rock-salt MgO with 2 Ga in place of Mg and 2 Li in place of Mg in a 16 f.u. cell, lowest arrangement found, stress-free, space group P4/mmm
functional: HSE06 on r²SCAN+rVV10 geometries
remark: not checked against measurements
theoretical Eg: 5.90 eV

zinc blende AlN co-doped with 4.17% Be and 4.17% Ge on the cation sites, stress-free, one quasi-random Al44Be2Ge2N48 cell
functional: HSE06 on r²SCAN+rVV10 geometries
remark: this method missed its lab check
theoretical Eg (counting any defect levels): 3.97 eV

Ba4Ti3O10 (No. 42)
functional: HSE06 on r²SCAN+rVV10 geometries
theoretical Eg: 3.75 eV

HfO2 (tetragonal, P42/nmc) with 3.12% of the anions replaced by S, stress-free, Hf32O62S2 cell
functional: PBEsol
remark: not checked against measurements; the tetragonal cell is distorted, and is tetragonal only on average
theoretical Eg (counting any defect levels): 3.38 eV

Ruddlesden-Popper phase Sr5Ti4O13, (001) film clamped to the lattice of LaNiO3, space group Ccce
functional: r²SCAN+rVV10
remark: not checked against measurements
theoretical Eg: 2.45 eV

α-PbO2-structured TiO2 with 2 Zn_Ti and 4 Sb_Ti substitutions in 12 formula units, lowest arrangement found, stress-free, space group P1
functional: HSE06 on r²SCAN+rVV10 geometries
remark: not checked against measurements; the α-PbO2-type cell's phonons weren't tested
theoretical Eg: 3.98 eV

AlN, layered hexagonal, buckling suppressed by constraint, cation-site dopants Ca (8.33%) and Hf (8.33%), clamped to the wurtzite phase's (0001) plane at 0% biaxial strain, one quasi-random Al40Ca4Hf4N48 cell
functional: HSE06 on r²SCAN+rVV10 geometries
remark: this method missed its lab check
theoretical Eg (counting any defect levels): 2.92 eV

Ga-doped polar orthorhombic ZrO2 (Pca2₁) with Ga on 6.25% of cation sites and charge-compensating vacancies on 1.56% of O sites, (001) film at -1% biaxial strain, one quasi-random Zr30Ga2O63 cell, uniform polarization reversal with oxygen crossing the cation planes, through Pbcm
functional: HSE06 on r²SCAN+rVV10 geometries
theoretical Eg (at the transition state): 4.96 eV

Ga+Gd co-substituted rocksalt AlN (cation-site fractions: 12.5% Ga, 12.5% Gd), stress-free, one quasi-random Al36Ga6Gd6N48 cell
functional: r2SCAN
remark: the same calculation in HSE06 missed its lab check; 4f levels left out
theoretical Eg (counting any defect levels): 2.88 eV

rock salt AlN with Sr on 12.5% of the cation sites and Ti on 12.5% of the cation sites, stress-free, one quasi-random Al36Sr6Ti6N48 cell
functional: LDA
remark: the same calculation in HSE06 missed its lab check
theoretical Eg (counting any defect levels): 1.14 eV

polar orthorhombic (Pca21) ZrO2 with Sc on 12.5% of the cation sites and W on 6.25% of the cation sites, stress-free, one quasi-random Zr26Sc4W2O64 cell
functional: LDA
remark: not checked against measurements
theoretical Eg (counting any defect levels): 2.33 eV

rock salt ZnS with Cd on 50% of the cation sites, stress-free, one quasi-random Zn24Cd24S48 cell
functional: HSE06 on r²SCAN+rVV10 geometries
remark: this method missed its lab check
theoretical Eg (counting any defect levels): 2.04 eV

Tb-doped polar orthorhombic ZrO2 (Pca2₁) with Tb on 6.25% of cation sites and charge-compensating vacancies on 1.56% of O sites, stress-free, one quasi-random Zr30Tb2O63 cell, uniform polarization reversal through the tetragonal structure
functional: HSE06 on r²SCAN+rVV10 geometries
remark: 4f levels left out
theoretical Eg (at the transition state): 5.27 eV

a (001) superlattice of perovskite SrTiO3 and SrZrO3, 3 and 1 cation planes in turn, stress-free, space group Pc
functional: DD-PBE0 on r²SCAN+rVV10 geometries
remark: not checked against measurements; its symmetry isn't settled
theoretical Eg: 3.86 eV

bilayer of α-In2Se3-type Ga2Te3 (fourfold side down) in AbBcA CaAbC stacking, sites lettered from the bottom, anions in capitals
functional: LDA
remark: not checked against measurements; rough, as the gap is nearly or fully closed; a layer's own planes slip at some shifts, so it may keep its form only by symmetry; a negative gap means that bands overlap
theoretical Eg: -0.13 eV

antipolar orthorhombic (Pbca) ZrO2 with Sr on 3.12% of the cation sites, compensating vacancies on 1.56% of the O sites and uncompensated vacancies on 3.12% of the O sites, stress-free, one quasi-random Zr31SrO61 cell
functional: LDA
remark: not checked against measurements
theoretical Eg (counting any defect levels): 0.84 eV